Q: What does AM05 give for CsKSb2STe2Se in P1?
A: The mean atomic volume is 40.5 A^3/atom.

Task: estimate the PET-OMat-S (machine-learned potential) result for orthorhombic Hf₂ZrCrN₂ in Amm2.
Answer: maximum phonon frequency at Γ (simulation cell) 562.8 cm-1

Task: estimate the DFT (PBEsol) result for rhombohedral ZnSiO₃ (zinc metasilicate) in R3c (remark: without LO-TO splitting).
Answer: ω_max(Γ) 812 cm-1

Q: What does HSE06 hybrid DFT give for monoclinic VAu in P2₁/m?
A: The minimum optical phonon frequency ω_min at the Γ point (imaginary modes negative) is 52.10 cm-1.